DFT results

* unsupported 8-cation-layer (101) slab cleaved from ferroelectric o-HfO2 (Pca21), polar axis ∥ c, double-sided H2O adsorption at 3 per 36 Å² per face: one-shot HSE06 on r2SCAN+rVV10 orbitals and geometries (remark: not checked against measurements; it may have no barrier to the lower form; sensitive to the arrangement of H; only metastable; the k-mesh can miss a band edge) ionisation energy (polarization's positive face) 4.25 eV, ionisation energy (polarization's negative face) 7.34 eV, electron affinity (polarization's positive face) 0.70 eV, electron affinity (polarization's negative face) 3.79 eV, calculated band gap (counting any surface states) 3.55 eV
* slab model of the tetragonal ZrO2 (101) surface (P42/nmc, free-standing, 5 cation layers), indices for (a, b, c) = (3.6, 3.6, 5.2) Å, 1 H2O(ads) per 45 Å² on each side: r2SCAN+rVV10 (remark: the same calculation in HSE06 missed its lab check; sensitive to the arrangement of H; the k-mesh can miss a band edge) ionisation energy (from the bulk band edge, mean of both faces) 7.21 eV
* free-standing (111) slab of monoclinic (P21/c) Hf0.5Zr0.5O2 with 6 cation layers, alternating Hf/Zr atomic layers, clean surfaces: r2SCAN+rVV10 (remark: the same calculation in HSE06 missed its lab check; the k-mesh can miss a band edge) ionisation energy (from the bulk band edge, mean of both faces) 7.30 eV